{"compound": "V4P2N", "space_group": "Pbam", "method": "r2SCAN meta-GGA", "absorption cross section per unit volume of a small sphere in water from 400 to 700 nm [μm²/μm³]": 15, "absorption cross section per unit volume of a small sphere in water from 700 to 1350 nm [μm²/μm³]": 4.1}
{"compound": "BaLaCuTe3", "space_group": "Cmcm, No. 63", "method": "r2SCAN+rVV10", "modulus of rigidity [GPa]": 13.1, "modulus of elasticity [GPa]": 35.2, "lateral contraction ratio ν": 0.34, "crystal density [g/cc]": 6.04, "K [GPa]": 37.4, "universal anisotropy index (5G_V/G_R + K_V/K_R − 6)": 10}
{"compound": "Na4P3", "space_group": "Cmcm, No. 63", "method": "r2SCAN meta-GGA", "spectral position of the reflectivity minimum [nm]": 600, "minimum reflectance of the dip [%]": 15}
{"compound": "BaCaSiO4", "space_group": "P21/m, No. 11", "method": "r2SCAN meta-GGA", "stiffness matrix element C44 [GPa]": 25.8, "stiffness matrix element C55 [GPa]": 42.0, "stiffness matrix element C66 [GPa]": 8.8, "stiffness matrix element C15 [GPa]": -32.1, "stiffness matrix element C25 [GPa]": -4.3, "stiffness matrix element C35 [GPa]": -0.4}
{"compound": "SrY3Zn4", "space_group": "P4/mmm, No. 123", "method": "r2SCAN meta-GGA", "plasma energy [eV]": 3.92, "rms band velocity at the Fermi level [×10⁵ m/s]": 4.36, "ρλ [×10⁻¹⁶ Ω m²]": 14.9, "min. plasma freq. [eV]": 3.49, "ħω_p (max) [eV]": 4.12, "ρλ product along the best axis [×10⁻¹⁶ Ω m²]": 13.5}
{"compound": "C26H6F10N2", "space_group": "P-1, No. 2", "method": "r2SCAN+rVV10", "stiffness matrix element C11 [GPa]": 19.8, "stiffness matrix element C12 [GPa]": 10.2, "stiffness matrix element C13 [GPa]": 13.9, "stiffness matrix element C22 [GPa]": 15.6, "stiffness matrix element C23 [GPa]": 13.8, "stiffness matrix element C33 [GPa]": 67.4}
{"compound": "MnNiPdAu", "space_group": "I-4m2, No. 119", "method": "r2SCAN meta-GGA", "volume [Å³ per atom]": 14}
{"compound": "C7H19Cl2N3OPtS", "space_group": "Cc", "method": "r2SCAN+rVV10", "electron effective mass m* [mₑ]": 4.20}
{"compound": "Y2Pd3PtGe4", "space_group": "P-4m2, No. 115", "method": "r2SCAN meta-GGA", "reflectivity (450 nm) [%]": 41, "reflectivity (550 nm) [%]": 47, "reflectivity (633 nm) [%]": 63, "reflectivity (650 nm) [%]": 62}
{"compound": "Zr4AgAuC2", "space_group": "Amm2, No. 38", "method": "r2SCAN meta-GGA", "CIELAB lightness L*": 74, "CIELAB a*": 3, "color parameter b*": 6, "chroma C*": 7}
{"compound": "Ba3Pd7Au2", "space_group": "R-3m, No. 166", "method": "r2SCAN meta-GGA", "DOS(E_F) [per eV per atom]": 0.22}
{"compound": "Ac2Ta2O7Cl2", "space_group": "C2/m, No. 12", "method": "r2SCAN meta-GGA", "average volume of actinium atoms by Bader partitioning [Å3]": 20.3, "average volume of tantalum atoms by Bader partitioning [Å3]": 9.6, "average volume of oxygen atoms by Bader partitioning [Å3]": 13.5, "average volume of chlorine atoms by Bader partitioning [Å3]": 26.1}
{"compound": "NaZn13-type LaCu13", "method": "r2SCAN meta-GGA", "absorption cross section per unit volume of a small sphere in water from 400 to 700 nm [μm²/μm³]": 19, "absorption cross section per unit volume of a small sphere in water from 700 to 1350 nm [μm²/μm³]": 3.1}
{"compound": "CaBi4S7", "space_group": "Cm", "method": "HSE06 hybrid DFT", "computed band gap [eV]": 1.7}
{"compound": "Rb3TlF7", "space_group": "Cm", "method": "HSE06 hybrid DFT", "computed band gap [eV]": 0.0}
{"compound": "Cs2RbKI4", "space_group": "P2/m, No. 10", "method": "HSE06 hybrid DFT", "computed minimum vertical gap between the valence and conduction bands [eV]": 4.93, "computed fundamental gap including spin–orbit effects [eV]": 4.59, "computed minimum vertical band gap in the presence of SOC [eV]": 4.59}